Calculated properties

Crystal & System & Functional & Remark & Result \\
\hline
amorphous InGaZnO_x (In/Ga/Zn molar ratio 5/1/3) & In atom (with a share of the trapped electrons; neighbours O at 2.10, 2.37 and 2.41 Å; nearest metal In at 3.01 Å; 1.69 Å from the defect) at an O vacancy (charge 0; the missing O was bonded to 3 In and 1 Zn; nearest metals In at 1.7 Å, In at 1.9 Å, Zn at 2.2 Å, In at 2.7 Å and In at 3.5 Å) & HSE06 on r2SCAN geometries & such values missed their lab check, which had only other elements; a learned potential made the glass & ¹¹⁵In C_Q -397 MHz; EFG asymmetry parameter η 0.40 \\
underdense amorphous InGaZnO$_{4}$ of density 5.53 g/cm³ & In atom (bonded to 5 O; to 6 O without the defect; 2.49 Å from the defect) at an O vacancy (charge 0; the missing O was bonded to 3 In and 1 Zn; nearest metals In at 1.7 Å, Zn at 2.0 Å, In at 2.5 Å, In at 2.9 Å and In at 2.9 Å) & DFT-r2SCAN & such values missed their lab check, which had only other elements; a learned potential made the glass & ¹¹⁵In C_Q 220 MHz; EFG asymmetry parameter η 0.68 \\
amorphous InGaZnO_x (In/Ga/Zn molar ratio 3/1/1) & In atom (bonded to 6 O at 2.11 to 2.32 Å), pristine, quenched model 3 & LAK on r2SCAN geometries & such values missed their lab check, which had only other elements; a learned potential made the glass & ¹¹⁵In C_Q 84 MHz \\
amorphous InGaZnO_x (In/Ga/Zn molar ratio 10/1/1) & In atom (bonded to 5 O; 3.08 Å from the defect) at an O vacancy (charge +2; the missing O was bonded to 3 In; nearest metals In at 1.7 Å, In at 2.3 Å, In at 2.4 Å, In at 3.1 Å and In at 3.3 Å) & LAK on r2SCAN geometries & such values missed their lab check, which had only other elements; a learned potential made the glass; includes a lasting rearrangement of the glass & ¹¹⁵In C_Q 275 MHz \\
a-InGaO (In:Ga = 1:5) & In atom (with a share of the trapped electrons; neighbours O at 2.12, 2.17, 2.17 and 2.21 Å; nearest metal In at 2.84 Å; 3.59 Å from the defect) at interstitial H (charge -1; as a hydroxyl; nearest metals Ga at 2.6 Å, Ga at 2.6 Å, In at 2.8 Å, Ga at 3.1 Å and Ga at 3.1 Å) & DFT-r2SCAN & such values missed their lab check, which had only other elements; a learned potential made the glass; metals trap two of the electrons, and in HSE06 such forms are almost never as stable as charge +1 & ¹¹⁵In C_Q 224 MHz; EFG asymmetry parameter η 0.45 \\
amorphous In-Ga-Zn oxide (In:Ga:Zn = 2:1:1) & In atom (bonded to 6 O; 3.83 Å from the defect) at an O vacancy (charge +2; the missing O was bonded to 2 In and 1 Zn; nearest metals In at 2.5 Å, In at 2.5 Å, Zn at 2.6 Å, Ga at 2.7 Å and Ga at 3.4 Å) & DFT-r2SCAN & such values missed their lab check, which had only other elements; a learned potential made the glass & ¹¹⁵In C_Q 128 MHz; EFG asymmetry parameter η 0.32 \\
In$_{2}$O$_{3}$ in the amorphous state & In atom (bonded to 4 O; to 5 O without the defect; 2.48 Å from the defect) at an O vacancy (charge 0; the missing O was bonded to 3 In; nearest metals In at 1.8 Å, In at 1.8 Å, In at 2.5 Å, In at 3.4 Å and In at 3.7 Å) & DFT-r2SCAN & such values missed their lab check, which had only other elements; a learned potential made the glass & ¹¹⁵In C_Q 345 MHz; EFG asymmetry parameter η 0.59 \\
amorphous InGaZnO_x (In/Ga/Zn molar ratio 2/2/1) & In atom (bonded to 6 O at 2.11 to 2.29 Å), pristine, quenched model 7 & r2SCAN with semicore states & such values missed their lab check, which had only other elements; a learned potential made the glass & ¹¹⁵In C_Q -207 MHz \\
amorphous In-Ga-Zn oxide (In:Ga:Zn = 4:2:3) & In atom (bonded to 5 O at 2.07 to 2.37 Å), defect-free, quenched sample 4 & HSE06 on r2SCAN geometries & such values missed their lab check, which had only other elements; a learned potential made the glass & ¹¹⁵In C_Q -135 MHz \\
amorphous InGaZnO_x (In/Ga/Zn molar ratio 2/1/3) & In atom (bonded to 6 O; 3.44 Å from the defect) at interstitial H (charge -1; as a hydroxyl; nearest metals Zn at 2.4 Å, Zn at 2.6 Å, In at 2.7 Å, In at 2.7 Å and Zn at 2.8 Å) & LAK on r2SCAN geometries & such values missed their lab check, which had only other elements; a learned potential made the glass; it may ionize in a larger cell; metals trap two of the electrons, and in HSE06 such forms are almost never as stable as charge +1; includes a lasting rearrangement of the glass & ¹¹⁵In C_Q 135 MHz \\
amorphous In-Ga-Zn oxide (In:Ga:Zn = 4:1:1) & In atom (bonded to 5 O; 3.40 Å from the defect) at interstitial H (charge +1; as a hydroxyl; nearest metals In at 2.6 Å, Zn at 2.6 Å, In at 2.7 Å, In at 2.8 Å and Ga at 3.2 Å) & HSE06 on r2SCAN geometries & such values missed their lab check, which had only other elements; a learned potential made the glass; the sign means little, as η is near 1 & ¹¹⁵In C_Q -158 MHz \\
amorphous In-Ga-Zn oxide (In:Ga:Zn = 3:1:2) & In atom (neighbours O at 2.08, 2.10, 2.20, 2.21, 2.26 and 2.38 Å; nearest metal Zn at 3.11 Å; 2.81 Å from the defect) at interstitial H (charge +1; as a hydroxyl; nearest metals Ga at 2.4 Å, In at 2.6 Å, In at 2.6 Å, Zn at 2.7 Å and In at 2.8 Å) & LAK on r2SCAN geometries & such values missed their lab check, which had only other elements; a learned potential made the glass & ¹¹⁵In C_Q 211 MHz; EFG asymmetry parameter η 0.27 \\
amorphous InGaZnO_x (In/Ga/Zn molar ratio 5/1/6) & In atom (bonded to 5 O at 2.03 to 2.26 Å), pristine, quenched model 3 & LAK on r2SCAN geometries & such values missed their lab check, which had only other elements; a learned potential made the glass & ¹¹⁵In C_Q 280 MHz \\
amorphous In-Ga-Zn oxide (In:Ga:Zn = 2:1:2) & In atom (with a share of the trapped electrons; neighbours O at 2.12, 2.13, 2.16 and 2.26 Å; nearest metal Zn at 3.07 Å; 1.88 Å from the defect) at an O vacancy (charge 0; the missing O was bonded to 3 In; nearest metals In at 1.8 Å, In at 1.9 Å, In at 2.5 Å, In at 3.2 Å and Zn at 3.5 Å) & HSE06 on r2SCAN geometries & such values missed their lab check, which had only other elements; a learned potential made the glass & ¹¹⁵In C_Q -68 MHz; EFG asymmetry parameter η 0.65 \\
amorphous InGaZnO_x (In/Ga/Zn molar ratio 1/3/6) & In atom (bonded to 6 O; 3.78 Å from the defect) at an O vacancy (charge 0; the missing O was bonded to 1 Ga and 3 Zn; nearest metals Zn at 1.5 Å, Zn at 1.6 Å, Zn at 1.9 Å, Ga at 2.6 Å and Zn at 3.1 Å) & LAK on r2SCAN geometries & such values missed their lab check, which had only other elements; a learned potential made the glass; includes a lasting rearrangement of the glass & ¹¹⁵In C_Q -126 MHz \\
amorphous InGaZnO_x (In/Ga/Zn molar ratio 1/2/1) & In atom (bonded to 5 O; 2.73 Å from the defect) at interstitial H (charge +1; as a hydroxyl; nearest metals Zn at 2.3 Å, Ga at 2.5 Å, In at 2.7 Å, Zn at 2.8 Å and Ga at 3.0 Å) & DFT-r2SCAN & such values missed their lab check, which had only other elements; a learned potential made the glass; includes a lasting rearrangement of the glass & ¹¹⁵In C_Q 180 MHz; EFG asymmetry parameter η 0.68 \\